Computed values

compound & symmetry & case & functional & remark & result & measured \\
\hline
orthorhombic vanadium silicide (V$_{6}$Si$_{5}$) & #72 & (0 3 1)-oriented surface & DFT-PBEsol & - & surface formation energy 2.53 J m-2 & - \\
cubic cadmium sulfide & #216 & - & hybrid DFT (HSE06) & - & computed minimum vertical gap between the valence and conduction bands 2.11 eV; computed band gap with SOC 2.09 eV & band gap = 2.4 eV (zincblende, 300 K, direct), band gap = 2.42 eV (sphalerite, 298 K) \\
rhombohedral strontium zirconium oxide (Sr$_{4}$ZrO$_{6}$) & #167 & - & DD-r2SCANH with spin-orbit coupling & - & smallest vertical gap relative to the band gap E$_{g}$, both from DD-r2SCANH 0.05 eV & - \\
monoclinic lithium manganese tungsten oxide (Li$_{4}$MnW$_{3}$O$_{12}$) & #3 & - & r2SCAN+U & - & ρ 6.21 g/cm³; energy above the lowest-energy combination of other phases 60 meV per atom & - \\
orthorhombic yttrium gallium sulfide (Y$_{3}$GaS$_{6}$) & #36 & (0 2 1)-oriented surface & DFT (r2SCAN) & - & surface formation energy 0.61 J m-2 & - \\
orthorhombic hafnium titanium zinc nitride (HfTiZnN) & #63 & (1 3 0)-oriented surface & DFT (r2SCAN) & - & surface formation energy 2.04 J m-2 & - \\
monoclinic rhenium rhodium platinum nitride (Re$_{12}$Rh$_{6}$Pt$_{48}$N) & #12 & non-spin-polarized & DFT (r2SCAN) & - & volume 14.9 Å^3/atom & - \\
NbFeAl & Cmcm & - & BEEF-vdW & - & total magnetic moment per atom 0.00 μB per atom & - \\
tetragonal copper zirconium telluride (Cu$_{4}$ZrTe$_{4}$) & #121 & - & optB86b-vdW & - & particle elongation (Gibbs–Wulff construction) 1; flatness of the equilibrium crystal habit 1.04; mean specific surface energy of the Wulff polyhedron 0.59 J m-2; formation energy of a 5-nanometer particle -0.166 eV atom⁻¹; degree of sphericity of the equilibrium crystal habit 0.94 & - \\
cubic intermetallic La$_{3}$Ni$_{6}$Ga$_{2}$(1 1 0) surface & #229 & non-spin-polarized & DFT (r2SCAN) & - & surface formation energy 1.00 J m-2 & - \\
orthorhombic scandium titanium silicide (Sc$_{2}$Ti$_{3}$Si$_{4}$) & #62 & (0 3 1)-oriented surface & DFT (r2SCAN) & - & WF 4.24 eV & - \\
ZnRu2O6 & P42/mnm & - & DFT (r2SCAN) & - & ρ 6.31 g/cm³; energy above the lowest-energy combination of other phases -28 meV per atom; E$_{coh}$ per atom 4.65 eV atom⁻¹ & - \\
CeB4 & P4/mbm & - & r2SCAN+rVV10 & - & modulus of rigidity 178 GPa; Young's modulus E 404 GPa & - \\
tetragonal intermetallic Cr$_{3}$Pt$_{12}$Al(1 1 4) surface & #123 & - & DFT (r2SCAN) & - & ΔE_H* (r2SCAN) -0.71 eV; E$_{ads}$ of OOH (r2SCAN) 3.275 eV; difference in adsorption energy (H minus OOH) at the r2SCAN level -3.99 eV & - \\
ilmenite cadmium titanate & - & - & DFT (r2SCAN) & - & ρ 5.86 g/cm³; energy above the lowest-energy combination of other phases -27 meV per atom; E$_{coh}$ per atom 5.39 eV atom⁻¹ & density = 5.8 g/cm³ (ilmenite) \\
cubic zirconium nickel nitride (Zr$_{4}$Ni$_{2}$N) & #227 & (1 0 0)-oriented surface, non-spin-polarized & DFT (r2SCAN) & - & surface formation energy 2.18 J m-2 & - \\
orthorhombic intermetallic MnFe$_{2}$Ga$_{3}$(1 3 1) surface & #65 & - & DFT (r2SCAN) & - & ΔE_H* (r2SCAN) -0.29 eV; ΔE_O* (r2SCAN) -0.29 eV; r2SCAN-calculated ΔΔE_ads(H − O) 0.00 eV & - \\
orthorhombic ordered Hg$_{0.2}$Zn$_{0.8}$Te$_{0.2}$Se$_{0.8}$ & #44 & - & DFT (r2SCAN) & - & hydrogenic donor ionization energy E$_{D}$ 8.9 meV; effective Bohr radius of a hydrogenic donor 65.9 Å; static relative permittivity ε$_{r}$ screening a point charge 12.3 & - \\
NiAl3 & Pnma & (011) surface & DFT (r2SCAN) & on (011), O next to Al, H to Ni & final-state energy for H$_{2}$O dissociation onto adjacent sites (r2SCAN) -2.29 eV & - \\
LaPd6Si4 & P-6m2 & - & DFT (LDA) & - & modulus of rigidity 58 GPa; Young's modulus E 158 GPa & - \\
Ba2Ru7O18 & P-1 & - & r2SCAN+U & - & ρ 6.43 g/cm³; energy above the lowest-energy combination of other phases 14 meV per atom & - \\
ferrous pseudobrookite (iron dititanate) & - & neutral Fe vacancy, Fe-rich & r2SCAN+U & - & E$_{form}$ 1.91 eV & - \\
trigonal zirconium nitride (Zr$_{2}$N) & #164 & (01$\bar{1}$2)-oriented surface & DFT (r2SCAN) & - & WF 3.07 eV & - \\
scheelite-type BaMoO4 & I41/a & interstitial Be & the study of a defect (r2SCAN, against HSE06's band edges) & - & E$_{f}$(defect) at E$_{F}$ = (E$_{V}$ + E$_{C}$)/2 for the most favorable chemical potentials 0.88 eV; midgap interstitial formation energy E$_{form}$ relative to the elemental phase -1.72 eV & - \\
hexagonal intermetallic CaGa$_{5}$(20$\bar{2}$1) surface & #191 & - & DFT (LDA) & - & surface formation energy 0.63 J m-2 & - \\
monoclinic AgC$_{3}$O$_{5}$N$_{5}$ & #14 & - & derived from HSE06, and from the study of self-trapping (r2SCAN, with the carrier's self-interaction removed), with any spin-orbit correction & - & computed energy gap, corrected for any spin-orbit coupling, minus the depth of the self-trapped hole (STH) state measured from the VBM 1.65 eV & - \\
rhombohedral silver hafnium nitride (AgHf$_{4}$N$_{3}$) & #166 & - & DFT (r2SCAN) & - & bulk modulus 198 GPa & - \\
monoclinic ordered Ga$_{2}$TeSe$_{3.875}$S$_{0.125}$(2 0 $\bar{1}$) surface & #8 & - & DFT (r2SCAN) & - & surface formation energy 0.23 J m-2 & - \\
CaCu12 & I4/mmm & - & DFT (r2SCAN) & - & bulk modulus 124 GPa & - \\
orthorhombic calcium zirconium oxide (Ca$_{3}$Zr$_{2}$O$_{7}$) & #36 & (1 0 0)-oriented surface & the study of adsorption in HSE06+D4 (starting from r2SCAN's structures) & - & F adsorption energy (HSE06+D4) 0.609 eV & - \\
rhombohedral ordered CdTe$_{0.2}$Se$_{0.8}$ & #160 & - & r2SCAN+rVV10 & - & modulus of rigidity 14 GPa; Young's modulus E 39 GPa & - \\
orthorhombic intermetallic Fe$_{7}$Pd$_{6}$(1 1 0) surface & #55 & - & RPBE & - & energy of hydrogen adsorption with the revised Perdew–Burke–Ernzerhof (RPBE) functional -0.41 eV; energy of sulfur adsorption with the revised Perdew–Burke–Ernzerhof (RPBE) functional -1.654 eV; RPBE adsorption energy difference E$_{ads}$(H) − E$_{ads}$(S) 1.25 eV & - \\